Computed values

Li₄Ir₃Al₅ intermetallic (Imm2), (100) facet by r2SCAN meta-GGA => workfunction 4.2 eV